First-principles data

Experiment gives InN (P63mc) a cohesive energy of 3.86 eV per atom (heats of formation). Experiment gives InN (wurtzite, P63mc) a density of 6810 kg/m³ (300 K). Within r2SCAN, B1 indium mononitride is found to have a density ρ of 8.48 g/cm³, a decomposition energy ΔE_d (compound minus competing phases) of 169 meV per atom and an E_coh of 3.52 eV/atom.
monoclinic Mg3Fe3O4(BO3)2 in P2/m was studied in r2SCAN, where its density ρ equals 4.06 g/cm³, its decomposition energy ΔE_d (compound minus competing phases) equals 30 meV per atom, its E_coh equals 5.70 eV/atom and its Fermi-level density of states equals 0.14 per eV per atom.
Experiment gives Ba2TiGe2O8 (P4bm) a density of 4.89 g/cm³ (fresnoite type, powder, X-ray). fresnoite-type barium titanium germanate in P4bm was studied in r2SCAN, where its density ρ equals 4.80 g/cm³, its decomposition energy ΔE_d (compound minus competing phases) equals 9 meV per atom and its E_coh equals 5.71 eV/atom.
Within r2SCAN, tetragonal Ag2RaGeS4 in I-42m is found to have a density ρ of 5.45 g/cm³, a decomposition energy ΔE_d (compound minus competing phases) of -28 meV per atom and an E_coh of 3.77 eV/atom.
quaternary Heusler TaFeCoAl was studied in r2SCAN, where its density ρ equals 10.28 g/cm³, its decomposition energy ΔE_d (compound minus competing phases) equals 15 meV per atom, its E_coh equals 5.62 eV/atom and its Fermi-level density of states equals 0.26 per eV per atom.
Rh2MnAl in Fm-3m was studied in PBE, where its density ρ equals 8.67 g/cm³, its decomposition energy ΔE_d (compound minus competing phases) equals -2 meV per atom, its E_coh equals 5.36 eV/atom and its Fermi-level density of states equals 0.54 per eV per atom.
CsCaSb in P4/nmm was studied in PBE, where its density ρ equals 3.69 g/cm³ and its E_coh equals 2.61 eV/atom.
Within r2SCAN, KMo2Se4 in Pmm2 is found to have a density ρ of 5.32 g/cm³, a decomposition energy ΔE_d (compound minus competing phases) of 67 meV per atom and an E_coh of 3.97 eV/atom.
Within r2SCAN, orthorhombic K2NaAlH5 in Pmm2 is found to have a density ρ of 1.66 g/cm³, a decomposition energy ΔE_d (compound minus competing phases) of 31 meV per atom and an E_coh of 2.29 eV/atom.
hexagonal Pa3NbSb5 in P63/mcm was studied in r²SCAN+rVV10, where its density ρ equals 10.39 g/cm³, its decomposition energy ΔE_d (compound minus competing phases) equals -5 meV per atom, its E_coh equals 5.20 eV/atom and its Fermi-level density of states equals 0.72 per eV per atom.
melilite-type Ca2CoSi2O7 was studied in r²SCAN+U, where its density ρ equals 3.33 g/cm³ and its decomposition energy ΔE_d (compound minus competing phases) equals 15 meV per atom.
In experiments on NdCrO3 (Pnma), the density is 7.088 g/cm³ (perovskite, from unit-cell volume). NdCrO3 in Pnma was studied in PBE, where its density ρ equals 6.93 g/cm³ and its decomposition energy ΔE_d (compound minus competing phases) equals -68 meV per atom.